With r2SCAN meta-GGA, we obtain for cubic Laves phase EuRh₂ ((001)-plane biaxial strain: -1.2%) a total magnetic moment per atom of 2.1 Bohr magnetons per atom.